Computed values

Task: estimate the r2SCAN+rVV10 result for a C atom (in C4H10AlO; bonded to 3 H and C; one of 2 alike) of the adsorbed product of the step O-H* + AlMe2(OiPr) → O-AlMe(OiPr)* + CH4 on hydroxylated anatase TiO2(001), with 4.7 terminal OH per nm² (coverage 0.78 per nm²) (remark: the real surface's full reconstruction is left out; the product may have lower forms).
Answer: bond length C-H 1.09 Å, bond length C-C 1.52 Å and height above the adsorbate-free surface's top heavy atom 3.1 Å

Task: estimate the r2SCAN+rVV10 result for a C atom (in a molecule with no bond to the surface; bonded to 3 H and C) of intact adsorbed EtCOOH on surface-hydroxylated (0001) α-Al$_{2}$O$_{3}$ (areal density of bridging OH = 15.3 nm⁻²) (surface coverage 0.73 nm⁻²).
Answer: bond length C-H 1.09 Å, bond length C-C 1.52 Å and height above the adsorbate-free surface's top heavy atom 5.3 Å

Q: What does r2SCAN+rVV10 give for a C atom (bonded to 3 H and Si; one of 5 alike) of intact adsorbed SiMe3(NHSiMe3) on fluorinated m-HfO$_{2}$(001) with 7.6 bridging F/nm² (surface coverage 0.95 nm⁻²) (remark: one of several forms of this termination; the surface is metastable, as it has a lower form)?
A: The bond length C-H is 1.09 Å, the bond length C-Si is 1.86 Å and the height above the adsorbate-free surface's top heavy atom is 3.5 Å.

Task: estimate the r2SCAN+rVV10 result for a C atom (in C3H9Si; bonded to 3 H and Si; C-Si 1.85 Å) of reacted SiMe3Cl (split into C3H9Si (on O) and Cl (on Y)) on fluorinated (111) face of bixbyite-structured Y$_{2}$O$_{3}$ carrying 3.1 bridging fluorine atoms per square nanometer (surface coverage 0.52 nm⁻²) (remark: other products may be lower).
Answer: bond length C-H 1.09 Å and height above the adsorbate-free surface's top heavy atom 2.1 Å